Simulation summary

[ωB97X-D3(BJ)] gas-phase ligand exchange Rh(acac)(cod) + SiH2Cl2 → RhH(cod) + SiHCl2OC(CH3)(CHC(CH3)(O)), acac: acetylacetonate, cod: 1,5-cyclooctadiene: length of the new rhodium–hydrogen bond in the first reaction product = 1.59 Å, MBO of the newly formed Rh–H bond in product 1 = 0.89, net atomic charge of Rh in the first product by Hirshfeld partitioning = 0.26 e, length of the new silicon–oxygen bond in the second reaction product = 1.72 Å, Si–O Mayer bond order in the second product (new bond) = 1.53, q(Si) (Hirshfeld, second product) = 0.37 e